Simulation summary

crystal & theory & remark & result \\
\hline
melt-quenched amorphous 74.2SiO2·13.2Y2O3·6.3Al2O3·6.3B2O3 & r²SCAN with HSE06's shift & a learned potential made the glass & computed Tauc bandgap E_g 6.65 eV; real part of the refractive index at 633 nm 1.615 \\
melt-quenched amorphous Ga30Si15Se55 & r²SCAN with HSE06's shift & a learned potential made the glass; this method failed a lab check: Tauc gap, between like materials & computed Tauc bandgap E_g 1.76 eV \\
melt-quenched amorphous 56ZnO·30GeO2·14WO3 & r²SCAN with HSE06's shift & a learned potential made the glass & computed Tauc bandgap E_g 3.94 eV; real part of the refractive index at 633 nm 1.904 \\
amorphous Si40Al30P30 oxide & r²SCAN with HSE06's shift & a learned potential made the glass & computed Tauc bandgap E_g 7.29 eV; real part of the refractive index at 633 nm 1.507 \\